According to PET-OMat-S (machine-learned potential), monoclinic NiCoB2 (space group C2/m, No. 12) has a ΔEf of -0.3 eV atom⁻¹.